{"compound": "p(2×2)-reconstructed Si(100) (initially bare, buckled dimers) after an uptake of 13.5 F atoms nm⁻²", "system": "one impact of a neutral 75 eV Ar atom, incidence angle 0° from the normal, aiming point displaced 0.1 Å from the centre of the widest gap between the outermost atoms, closest approach of the incident line 1.44 Å to F 0.5 Å down and 0.89 Å to Si 3.5 Å down from the top, substrate temperature 0 K, depths taken below the uppermost host atom, with negative values above it", "method": "r2SCAN molecular dynamics", "remark": "one trajectory, not a mean", "slab kinetic energy at 21.5 fs [eV]": 3.98, "slab kinetic energy at 25.1 fs [eV]": 4.19, "slab kinetic energy at 32 fs [eV]": 22.58, "slab kinetic energy at 49.4 fs [eV]": 47.45, "slab kinetic energy at 166.3 fs [eV]": 9.56, "slab kinetic energy at 343.3 fs [eV]": 6.85}
{"compound": "NH2- and NH-terminated a-Si3N4 (rearranged structure)", "system": "one impact of a neutral 35 eV Ar atom, incidence angle 0° from the normal, aiming point displaced 0.1 Å from the centre of the widest gap between the outermost atoms, closest approach of the incident line 1.87 Å to H 2.1 Å down and 0.54 Å to N 3.1 Å down from the top, substrate temperature 0 K, depths taken below the uppermost host atom, with negative values above it", "method": "r2SCAN molecular dynamics", "remark": "the total energy wasn't well conserved; one trajectory, not a mean; a learned potential made the glass", "slab kinetic energy at 293.9 fs [eV]": 6.07, "slab kinetic energy at 349.9 fs [eV]": 5.46}